the reaction Si2H6* → SiH3SiH2* + H* on Si-terminated NbSi2(10-12) precovered with 9.1 Cl per nm², 1.53 nm² cell | RPBE//rev-vdW-DF2 (remark: the surface itself rearranges; the layer rearranges into a lower form than its reference; an adsorbed state may be short-lived; it may split as it lands; the layer has a lower arrangement that the search missed; counts from the reactant's rearranged layer; the top may be too high, as its layer is in a higher form than the reactant's; the search may have missed a lower arrangement of the layer; may include a further rebuilding of the surface; the barrier may be far too high, as the top wasn't joined to the reactant; getting through the layer probably has a higher barrier; no saddle, as the path falls straight to the products; the reactant is unbound in this method, so this means little) | maximum energy along the proposed reaction path, relative to the adsorbed reactant 1.79 eV
adsorbed Si₃H₈ → adsorbed SiH₃SiHSiH₃ + adsorbed H on Ni/Si-terminated NiSi(111) bearing 0.6 iPr-dad ligands per nm², 1.54 nm² cell, iPr-dad: 1,4-diisopropyl-1,4-diazabutadiene | RPBE//rev-vdW-DF2 (remark: an adsorbed state may be short-lived; getting through the layer probably has a higher barrier; no saddle, as the path falls straight to the products; the reactant is unbound in this method, so this means little) | maximum energy along the proposed reaction path, relative to the adsorbed reactant 0.18 eV
reaction Rh(C2H4)2(acac)* → Rh(C2H4)(acac)* + C2H4* on Rh(111) precovered with 10.2 Si per nm², 1.57 nm² cell, acac: acetylacetonate | r²SCAN+rVV10//rev-vdW-DF2 (remark: the same calculation in rev-vdW-DF2 missed its lab check on clean surfaces' barriers; the surface itself rearranges; a bond is so stretched that an adsorbate may be little more than its pieces; an adsorbed state may be short-lived; no saddle was found on the path; the slab's lower magnetic state isn't used; further bonds break past the saddle) | maximum energy along the proposed reaction path, relative to the adsorbed reactant 0.73 eV
the reaction CH2C(O)CHCC* → CH2CCHCC* + O* on Al-terminated NiAl(100) | optB88-vdW//rev-vdW-DF2 (remark: the same calculation in rev-vdW-DF2 missed its lab check; no saddle was found on the path) | maximum energy along the proposed reaction path, relative to the adsorbed reactant 0.70 eV
reaction Al(C2H5)3* → Al(C2H5)2* + C2H5* on Al-terminated γ-TiAl(110) precovered with 17.5 Al per nm², surface cell area 1.37 nm² | r²SCAN+rVV10//rev-vdW-DF2 (remark: the same calculation in rev-vdW-DF2 missed its lab check on clean surfaces' barriers; no saddle was found on the path; the slab's lower magnetic state isn't used) | maximum energy along the proposed reaction path, relative to the adsorbed reactant 0.06 eV | barrier along the proposed path, relative to the gas-phase reactant -1.13 eV | peak energy shift ΔE_peak vs. the clean surface (proposed path, gas-referenced energies) 0.18 eV
reaction Al(CH3CH(CH2)CH3)3I* → Al(CH3CH(CH2)CH3)2I* + CH3CH(CH2)CH3* on Al/Cu-terminated η2-CuAl(001) (axes b < c < a) | RPBE//rev-vdW-DF2 (remark: no saddle was found on the path) | maximum energy along the proposed reaction path, relative to the adsorbed reactant 0.24 eV
SiH₃N(CH₃)₂(ads) → SiH₂N(CH₃)₂(ads) + H(ads) on Si-terminated CoSi₂(111), CH₂CHCH₂-precovered at 6.3 nm⁻², surface cell area 1.12 nm² | optB88-vdW//rev-vdW-DF2 (remark: the same calculation in rev-vdW-DF2 missed its lab check on clean surfaces' barriers; the surface itself rearranges; the search may have missed a lower arrangement of the layer; no saddle, and the path may rise further) | maximum energy along the proposed reaction path, relative to the adsorbed reactant 1.81 eV | barrier along the proposed path, relative to the gas-phase reactant 1.24 eV
the reaction Cu(iPr-amd)* → Cu* + iPr-amd* on Al-terminated θ-CuAl2(001) precovered with 0.5 iPr-amd per nm², 1.83 nm² cell, iPr-amd: N,N'-diisopropylacetamidinate | RPBE//rev-vdW-DF2 (remark: the surface itself rearranges; the barrier may be far too high, as the top wasn't joined to the reactant; no saddle, as the path falls straight to the products) | maximum energy along the proposed reaction path, relative to the adsorbed reactant 0.52 eV | barrier along the proposed path, relative to the gas-phase reactant -2.13 eV
reaction Ru(cod)(CO)3* → Ru(cod)(CO)2* + CO* on Ru(0001) precovered with 1.3 cod per nm², 1.59 nm² cell, cod: 1,5-cyclooctadiene | rev-vdW-DF2 (remark: this method missed its lab check on clean surfaces' barriers; an adsorbed state may be short-lived; no saddle, as the path falls straight to the products; the top lies below the separated reactants or products) | maximum energy along the proposed reaction path, relative to the adsorbed reactant -0.05 eV
SiH₄(ads) → SiH₃(ads) + H(ads) on acetylacetonate-covered Mo(110) (2.3 ligands/nm²), 1.75 nm² cell, acac: acetylacetonate | RPBE//rev-vdW-DF2 (remark: an adsorbed state may be short-lived; it may split as it lands; the layer has a lower arrangement that the search missed; no saddle, as the path falls straight to the products) | maximum energy along the proposed reaction path, relative to the adsorbed reactant 0.03 eV
reaction Ti(CH3NCH2)* → Ti* + CH3NCH2* on Si/Ti-terminated C54-TiSi2(131) (axes a < b < c) | optB88-vdW//rev-vdW-DF2 (remark: the same calculation in rev-vdW-DF2 missed its lab check; no saddle was found on the path) | maximum energy along the proposed reaction path, relative to the adsorbed reactant 0.69 eV
reaction Al(CH3CH(CH2)CH3)(Cp)* → Al(Cp)* + CH3CH(CH2)CH3* on Al-terminated D023-ZrAl3(110) | optB88-vdW//rev-vdW-DF2 (remark: the same calculation in rev-vdW-DF2 missed its lab check; no saddle, as the path falls straight to the products) | maximum energy along the proposed reaction path, relative to the adsorbed reactant 0.07 eV